First-principles data

Compound & Symmetry & Case & Method & Remark & Result \\
\hline
Fe₃Li₄NbO₁₂ & P2 & neutral iron vacancy (site 2 of 3), supercell of 40 atoms & PBEsol+DMFT & not the ground state & largest local d moment surviving at long times in the paramagnet 2.758 μ_B; highest instantaneous on-site magnetic moment of the d electrons 3.043 μ_B \\
Co₃GaSc₂ & R-3m & - & PBEsol+DMFT & - & largest local d moment surviving at long times in the paramagnet 0.291 μ_B; highest instantaneous on-site magnetic moment of the d electrons 1.450 μ_B \\
Co₂Ga₄IrNi & R-3m & (11-20) face, film thickness 6.2 Å & PBEsol+DMFT & - & largest local d moment surviving at long times in the paramagnet 0.503 μ_B; highest instantaneous on-site magnetic moment of the d electrons 1.481 μ_B; mass enhancement factor 1.620 \\
L10 VIr & P4/mmm & Ni substituting for Ir, 1 in 16 & PBEsol+DMFT & - & largest local d moment surviving at long times in the paramagnet 0.313 μ_B; highest instantaneous on-site magnetic moment of the d electrons 1.872 μ_B \\
Cu₄InMn & P6₃mc & - & PBEsol+DMFT & - & largest local d moment surviving at long times in the paramagnet 3.677 μ_B; highest instantaneous on-site magnetic moment of the d electrons 3.783 μ_B \\
AgAsCuO₄ & I-4 & - & PBEsol+DMFT & - & largest local d moment surviving at long times in the paramagnet 0.887 μ_B; highest instantaneous on-site magnetic moment of the d electrons 0.961 μ_B \\
CoSc₅Zn₄ & P4/mmm & aluminum-on-zinc substitution (8-fold site), 1 of 16 replaced & PBEsol+DMFT & - & largest local d moment surviving at long times in the paramagnet 0.390 μ_B; highest instantaneous on-site magnetic moment of the d electrons 1.501 μ_B \\
In2CuMnS4 & I-42m & neutral S vacancy, 32-atom cell & PBEsol+DMFT & - & largest local d moment surviving at long times in the paramagnet 4.503 μ_B; highest instantaneous on-site magnetic moment of the d electrons 4.547 μ_B \\
BCo₂ & I4/mcm & rhenium-on-cobalt substitution, 1 of 16 replaced & PBEsol+DMFT & - & largest local d moment surviving at long times in the paramagnet 0.594 μ_B; highest instantaneous on-site magnetic moment of the d electrons 1.532 μ_B \\
Te₉V₂ & C2/c & neutral fluorine interstitial, supercell of 44 atoms & PBEsol+DMFT & doubtful: the cells may differ in a second way, such as a distortion that only some of them made, so their differences needn't come from the stated change & largest local d moment surviving at long times in the paramagnet 1.631 μ_B; highest instantaneous on-site magnetic moment of the d electrons 2.288 μ_B \\
A15 IrV₃ & - & lead-on-iridium substitution, 25% Pb doping & PBEsol+DMFT & - & largest local d moment surviving at long times in the paramagnet 0.216 μ_B; highest instantaneous on-site magnetic moment of the d electrons 1.887 μ_B \\
perovskite O₃RuY & - & (001) face, film thickness 10.2 Å & PBEsol+DMFT & - & largest local d moment surviving at long times in the paramagnet 0.721 μ_B; highest instantaneous on-site magnetic moment of the d electrons 1.480 μ_B; mass enhancement factor 2.167 \\